Calculated properties

r²SCAN+rVV10 predicts that CaSb3O4Br3 in I4mm has a hole mass (in the ab plane) of 1.1 m_e.
DFT-r2SCAN gives beta-niobium oxynitride a hole mass (at 37° from the normal to the bc plane) of 0.86 m_e, a hole mass (at 37° from c) of 1.4 m_e and a hole mass (along b) of 5.6 m_e.
r²SCAN+rVV10 gives Ra2NBr in R-3m a hole mass (in the ab plane) of 1.4 m_e and a hole mass (along c) of 1.7 m_e.
DFT-r2SCAN predicts that Rb3PbZn2F9 in P-3m1 has a hole mass (in the ab plane) of 1.2 m_e and a hole mass (along c) of 1.2 m_e.
r²SCAN+rVV10 predicts that NaInAs in C2/m has a hole mass (at 22° from c) of 0.21 m_e, a hole mass (along b) of 1.5 m_e and a hole mass (at 6° from [101]) of 1.5 m_e.
r²SCAN+rVV10 predicts that C6H12ClCuNO5 in Cc has a hole mass (along c) of 12 m_e and a hole mass (along b) of 25 m_e.
r²SCAN+rVV10 gives mackinawite (ferrous sulfide) a hole mass (in the ab plane) of 1.2 m_e and a hole mass (along c) of 44 m_e.
r²SCAN+rVV10 predicts that C12H13CdCl2N5 in P-1 has a hole mass (at 20° from b) of 8.3 m_e and a hole mass (at 18° from a) of 15 m_e.
DFT-r2SCAN gives Ac3Pa2N5S2 in I4/mmm a hole mass (in the ab plane) of 0.52 m_e.
r²SCAN+rVV10 predicts that PaS2Br2 in C2/m has a hole mass (along b) of 2.1 m_e and a hole mass (along a) of 9.8 m_e.
DFT-r2SCAN gives BiMgPaO6 in P312 a hole mass (in the ab plane) of 2.3 m_e and a hole mass (along c) of 1.6 m_e.
DFT-r2SCAN gives CsCuGeF6 in C2 a hole mass (along b) of 12 m_e and a hole mass (along a) of 21 m_e.
DFT-r2SCAN predicts that TlGeBrF6 in P1 has a hole mass (at 8° from the normal to the bc plane) of 8.3 m_e and a hole mass (at 6° from [011]) of 25 m_e.
DFT-r2SCAN gives ordered YGa1.5Al1.5B4O12 in P1 a hole mass (at 15° from a) of 5.8 m_e, a hole mass (at 27° from the normal to the ac plane) of 9.1 m_e and a hole mass (at 10° from [11−1]) of 25 m_e.
r²SCAN+rVV10 predicts that K2NaSmCl6 in P21/c has a hole mass (at 14° from the normal to the ab plane) of 6.2 m_e, a hole mass (along b) of 17 m_e and a hole mass (at 14° from a) of 22 m_e.
r²SCAN+rVV10 predicts that BaSn2S5 in Pccn has a hole mass (along a) of 2.2 m_e, a hole mass (along c) of 2.6 m_e and a hole mass (along b) of 2.7 m_e.
DFT-r2SCAN predicts that Rb2RaTa2O7 in I4/mmm has a hole mass (in the ab plane) of 1.9 m_e.
r²SCAN+rVV10 gives C10H14CuO4 in P21/c a hole mass (along b) of 11 m_e and a hole mass (at 3° from the normal to the bc plane) of 22 m_e.
r²SCAN+rVV10 predicts that Ba2SnTe2Se2 in P21/m has a hole mass (along b) of 0.24 m_e, a hole mass (at 4° from the normal to the bc plane) of 1.2 m_e and a hole mass (at 4° from c) of 1.3 m_e.
r²SCAN+rVV10 predicts that CeOBr in P4/nmm has a hole mass (in the ab plane) of 11 m_e.
r²SCAN+U gives ZnCr3O(PO4)3 in P21/m a hole mass (along b) of 3.1 m_e.
r²SCAN+U gives Na2MgMn2O6 in R-3 a hole mass (in the ab plane) of 8.7 m_e and a hole mass (along c) of 17 m_e.
DFT-r2SCAN gives SrPbSiO4 in P212121 a hole mass (along b) of 1.4 m_e, a hole mass (along c) of 4.0 m_e and a hole mass (along a) of 9.4 m_e.
DFT-r2SCAN gives calcium selenite in P21/c a hole mass (along a) of 2.2 m_e, a hole mass (normal to the ab plane) of 8.0 m_e and a hole mass (along b) of 12 m_e.